Calculations on a (110)-oriented ZrTi2N2O surface [I4mm] (6.6 Å film) with PET-OMat-S (machine-learned potential) yield an E_surf of 0.92 J/m2.
With revPBE+D3(BJ), we obtain for the (001) surface of rutile SnO2 [P42/mnm] (4.9 Å film) an E_surf of 2.28 J/m2.
Calculations on a (110)-oriented body-centered cubic vanadium metal surface (8.5 Å film) with EAM (force field) yield an E_surf of 2.12 J/m2. In the lab, V (bcc, Im-3m) shows a mean surface energy of 2.5 J/m².
Calculations on the (110) surface of TaNbRu2 [P4/mmm] (4.3 Å film) with r2SCAN meta-GGA yield an E_surf of 2.49 J/m2.
Calculations on a (10-10)-oriented surface of HfNi2Sb (hafnium nickel antimonide) [P63/mmc] (11.0 Å film) with RPBE (remark: doubtful: it includes the strain energy of another functional's geometry) yield an E_surf of 2.03 J/m2.
Calculations on a (11-20)-oriented MoSiC2 surface [P3m1] (7.7 Å film) with DFT-LDA (remark: doubtful: it includes the strain energy of another functional's geometry) yield an E_surf of 2.29 J/m2.
Calculations on a (11-20)-oriented GaBSb2 surface [R3m] (4.0 Å film) with DFT (PBEsol) yield an E_surf of 0.48 J/m2.
With DFT (PBE), we obtain for a (10-10)-oriented wurtzite aluminium antimonide surface (11.4 Å film) an E_surf of 0.47 J/m2.
Calculations on a (10-10)-oriented surface of TiWGe (titanium tungsten germanide) [P-62m] (18.2 Å film) with DFT (PBE) (remark: doubtful: it includes the strain energy of another functional's geometry) yield an E_surf of 2.07 J/m2.
Calculations on the (11-20) surface of CdZnTe2 [P3m1] (6.6 Å film) with r2SCAN meta-GGA yield an E_surf of 0.25 J/m2.
With DFT (PBE), we obtain for a (100)-oriented surface of In2GaN3 (indium gallium nitride) [Cmc21] (5.2 Å film) an E_surf of 1.44 J/m2.
Calculations on a (110)-oriented surface of Nb4CrN5 (niobium chromium nitride) [I4/mmm] (8.6 Å film) with vdW-DF-cx (remark: not the ground state; doubtful: it includes the strain energy of another functional's geometry) yield an E_surf of 1.57 J/m2.
Calculations on a (100)-oriented surface of Ag-Cu-Sn compound AgCu2Sn [Pmn21] (8.9 Å film) with DFT (PBE) (remark: doubtful: it includes the strain energy of another functional's geometry) yield an E_surf of 0.58 J/m2.
With SevenNet-0 (machine-learned potential), we obtain for a (100)-oriented surface of GaAl4N5 (gallium aluminum nitride) [C2/m] (12.6 Å film) an E_surf of 3.59 J/m2.
With PET-OMat-S (machine-learned potential), we obtain for the (110) surface of GdScSi2 [Amm2] (8.4 Å film) an E_surf of 1.03 J/m2.
Calculations on the (111) surface of MgCd3 [Pm-3m] (5.1 Å film) with DFT (PBE) yield an E_surf of 0.40 J/m2.